Simulation summary

We ran HSE06 on r2SCAN geometries on an O atom (bonded to 1 In and 2 Ga at 1.86 to 2.23 Å) in low-density non-crystalline InGaZnO4 (mass density 4.75 g/cm³) (defect-free quenched configuration #2) (remark: such values missed their lab check; a learned potential made the glass) and found that its nuclear quadrupole coupling constant C_Q of ¹⁷O is 4.29 MHz.